Compound	Symmetry	Functional	Remark	Result	expt.
W4VC5	P-6m2, No. 187	DFT-PBEsol	-	ΔE_f -0.22 eV atom⁻¹	-
wurtzite ZnO	P6_3mc, No. 186	DFT (LDA)	-	calculated band gap 0.73 eV	band gap 3.35 eV (300 K)
wolframite-type TaScO4	P2/c, No. 13	MACE-MPA-0 (machine-learned potential)	-	atomic volume 12.0 Å^3/atom	-
V2NiMnO7	C2, No. 5	SevenNet-l3i5 (machine-learned potential)	not the ground state	atomic volume 12.8 Å^3/atom	-